DFT results

Ir_2 on F-terminated Si(100)-(2×1), one F per dimer atom, minimum-energy geometry found, adsorbate–surface reaction allowed by HSE06+D3(BJ)//r²SCAN+rVV10 (remark: the same calculation in r2SCAN+rVV10 missed its lab check; an atom lies within the surface; it reacts with the surface, and a lower structure may well be missing) → cluster binding energy per atom vs. separated adatoms on the surface (positive = bound) 0.28 eV, energy released per atom on forming the adsorbed cluster from free gas-phase atoms (positive if exothermic) 5.93 eV